Simulation summary

According to r2SCAN ΔSCF on r2SCAN+rVV10 geometries, a surface In atom (bonded to 4 O, and to C of the adsorbate; 1.1 Å below the adsorbate-free surface's top heavy atom) beside intact adsorbed AlMe3 on bare, unpassivated amorphous InGaZnO4 (areal coverage of 0.86 per square nanometer) (remark: its lab check passed, but had no case like this; one small patch, and a learned potential made the glass; its calibration, in a metal, may not carry over; at best metastable, as a reacted form is lower) has a core-level In 3d5/2 binding energy (from the vacuum level of the adsorbate-free surface, calibrated to one measured line) of 450.37 eV.

According to r2SCAN+rVV10, Y-doped polar orthorhombic ZrO2 (Pca2₁) with Y on 6.25% of cation sites and charge-compensating vacancies on 1.56% of O sites (one Zr30Y2O63 quasi-random supercell as a single-domain (001) film, equibiaxial strain of +3%, Voigt axes set with 1 on the long axis and 3 on the polarization vector counted from the fluorite structure) (remark: not checked against measurements) has an elastic constant C11 of 154 GPa, an elastic constant C22 of 322 GPa, an elastic constant C33 of 317 GPa, an elastic constant C23 of 96 GPa, an elastic constant C13 of 47 GPa and an elastic constant C12 of 27 GPa.

At the ωB97M-V//ωB97X-D3(BJ) level, the gas-phase DEA reaction SiClBrI + e⁻ → SiBrI⁻ + Cl (remark: not checked against measurements) shows a thermochemical threshold energy at 0 K of 1.28 eV.

According to binary-encounter-Bethe (BEB) theory on Hartree-Fock orbitals with an ωB97M-V threshold, gaseous Mo(MeCp)(CO)(NO) (name: carbonyl(methylcyclopentadienyl)(nitrosyl)molybdenum) (remark: not checked against measurements; its ionization threshold is unsure; Hartree-Fock's electronic state may differ from DFT's) has a total electron-impact ionization cross section at 8 eV of 0.215 Å², a total electron-impact ionization cross section at 10 eV of 1.09 Å², a total electron-impact ionization cross section at 12 eV of 2.51 Å², a total electron-impact ionization cross section at 15 eV of 4.53 Å², a total electron-impact ionization cross section at 20 eV of 8.81 Å² and a total electron-impact ionization cross section at 30 eV of 15.9 Å².